[rVV10] Hf3S4Te2 (space group No. 164), Te_Hf^0 (3-fold site), 36-atom cell, from the pure elements: energy of formation = 4.0 eV
[LDA] V3InC2 (space group No. 194), Vac_In^0, 48-atom cell, from the pure elements (remark: doubtful: it includes the strain energy of another functional's geometry): energy of formation = 1.8 eV
[r²SCAN+D3(BJ)] Nb8As3P5 (space group No. 35), P_As^0 (site 1 of 2), 32-atom cell, from the pure elements: energy of formation = -0.7 eV
[r²SCAN+rVV10] Sc5In2AlN8 (space group No. 21), V_Sc^0 (site 4 of 4), 48-atom cell, from the pure elements: energy of formation = 9.8 eV
[r²SCAN+D3(BJ)] InSbSSe2, neutral In vacancy in a sheet, 35-atom cell, from the pure elements (remark: doubtful: it includes the strain energy of another functional's geometry): energy of formation = 3.9 eV
[HSE06] TiMo7 (space group R-3m), neutral Ti vacancy, 32-atom cell, Ti-rich (remark: doubtful: it includes the strain energy of another functional's geometry): energy of formation = 4.6 eV
[PBEsol] Y4BiAs2Se (space group No. 10), V_As^0 (site 2 of 2), 32-atom cell, from the pure elements: energy of formation = 3.8 eV
[r²SCAN] Sn3Ge7Si2 (space group No. 5), V_Sn^0 (next to 3 Ge and 1 Sn), 36-atom cell, from the pure elements: energy of formation = 1.5 eV
[r²SCAN] SnGeSi4 (space group No. 119), Ge_Sn^0, 30-atom cell, from the pure elements: energy of formation = -0.4 eV
[r²SCAN] Sc2InHf2N5 (space group No. 12), V_N^0 (next to 3 Hf and 3 Sc), 30-atom cell, from the pure elements: energy of formation = 4.6 eV
[GAM] NiZn6 (space group No. 63), V_Zn^0 (next to 2 Ni and 9 Zn), 28-atom cell, Ni-rich (remark: doubtful: it includes the strain energy of another functional's geometry): energy of formation = 1.3 eV
[r²SCAN] ZrIrCuAl (space group No. 216), Al_Zr^0, 32-atom cell, from the pure elements: energy of formation = 0.4 eV
[LDA] Ga2SeS (space group No. 166), V_S^0, 32-atom cell, from the pure elements (remark: doubtful: it includes the strain energy of another functional's geometry): energy of formation = 3.4 eV
[PET-MAD-S 1.6 (machine-learned potential)] HfTi3Ge4 (space group Pmmm), neutral Ti vacancy (next to 8 Ge and 4 Ti), 32-atom cell, from the pure elements: energy of formation = 1.8 eV
[PBEsol] Mo6IrPt (space group No. 200), V_Ir^0, 32-atom cell, from the pure elements: energy of formation = 3.3 eV
[LDA] VPO5, Vac_V^0 in a sheet, 28-atom cell, from the pure elements (remark: doubtful: it includes the strain energy of another functional's geometry): energy of formation = 12.6 eV
[rev-vdW-DF2] AgCuIn2Bi2 (space group No. 22), V_Ag^0, 36-atom cell, from the pure elements (remark: doubtful: it includes the strain energy of another functional's geometry): energy of formation = 0.0 eV
[r²SCAN+D3(BJ)-ATM] Sb10Se3 (space group No. 166), V_Sb^0 (site 2 of 5), 52-atom cell, Sb-rich (remark: doubtful: it includes the strain energy of another functional's geometry): energy of formation = 1.5 eV
[r²SCAN] Ca2Co4Ge3P (space group No. 99), V_Co^0 (next to 4 Ge), 40-atom cell, from the pure elements: energy of formation = 0.8 eV
[r²SCAN] CaMg3O4 (space group No. 47), V_O^0 (site 3 of 3), 32-atom cell, from the pure elements: energy of formation = 7.2 eV
[r²SCAN] GaAlBN3 (space group No. 4), V_Al^0, 36-atom cell, from the pure elements: energy of formation = 8.0 eV
[MS1] Hf2Zr2TaS10 (space group P-3m1), neutral Zr vacancy, 45-atom cell, from the pure elements (remark: doubtful: it includes the strain energy of another functional's geometry): energy of formation = 9.9 eV
[SevenNet-l3i5 (machine-learned potential)] Ba3CaSe4 (space group No. 123), V_Ba^0 (site 1 of 2), 32-atom cell, from the pure elements: energy of formation = 4.5 eV
[BEEF-vdW] Ge6SSeTe4 (space group No. 6), Se_Ge^0 (next to 1 S), 24-atom cell, from the pure elements (remark: doubtful: it includes the strain energy of another functional's geometry): energy of formation = 0.9 eV